First-principles data

Q: What does r2SCAN+rVV10 give for a (010) slab of marcasite-type osmium ditelluride (6.4 Å film)?
A: The valence band maximum below the vacuum level is 5.0 eV.